Simulation summary

At the DFT (r2SCAN) level, Sc₆YZr₂ (P6̄m2) shows a net moment of 0.09 μB per atom.